Calculated properties

crystal  space group  case  theory  remark  result
Sr2Pt2In  C2/c  -  HSE06  -  electronic DOS in a window of about ±0.2 eV centered on the Fermi energy 0.297 states/eV per atom
(10-10)-oriented NiCu5 surface  P-3m1  4.3 Å film  LDA  -  electronic DOS in a window of about ±0.2 eV centered on the Fermi energy 0.593 states/eV per atom; largest local spin magnetic moment μ_spin 0.000 Bohr magnetons
(10-10)-oriented Sc3RuAl3Sn2 surface  P-62m  6.0 Å film  HISS  -  electronic DOS in a window of about ±0.2 eV centered on the Fermi energy 0.407 states/eV per atom
(100)-oriented Pd6CuAs surface  I4/mmm  6.1 Å film  r²SCAN  -  electronic DOS in a window of about ±0.2 eV centered on the Fermi energy 0.846 states/eV per atom
(100)-oriented TiPdNiAu surface  I-4m2  5.8 Å film  r2SCAN+rVV10  -  electronic DOS in a window of about ±0.2 eV centered on the Fermi energy 0.891 states/eV per atom
(110)-oriented Y5Ir4Ni surface  P4/mmm  4.7 Å film  BLYP  doubtful  electronic DOS in a window of about ±0.2 eV centered on the Fermi energy 0.505 states/eV per atom
Mn2Ag2AlS6  -  thin (010)-oriented layer, about 10 Å thick (on the ordered crystal's own axes)  WC  -  electronic DOS in a window of about ±0.2 eV centered on the Fermi energy 0.480 states/eV per atom; spin polarization near the Fermi level -17.14 %; largest local spin magnetic moment μ_spin 3.133 Bohr magnetons
(001)-oriented Fe2Ir surface  C2/m  17.5 Å film  r²SCAN  -  electronic DOS in a window of about ±0.2 eV centered on the Fermi energy 0.696 states/eV per atom; spin polarization near the Fermi level -31.53 %; largest local spin magnetic moment μ_spin 3.238 Bohr magnetons